| Formula | Space group | Theory | Minimum optical phonon frequency ω_min at the Γ point (imaginary modes negative) [cm⁻¹] |
|---|---|---|---|
| tetragonal W2Co3Al3 | P4mm | MACE-MPA-0 (machine-learned potential) | 94.59 |
| orthorhombic HfRhPb | Pnma | PET-OMAD-S (machine-learned potential) | 51.91 |
| hexagonal SrInAs | P-6m2 | PET-OMAD-S (machine-learned potential) | -35.55 |
| monoclinic Sc6TeO4 | C2/m | GGA-PBEsol | 38.55 |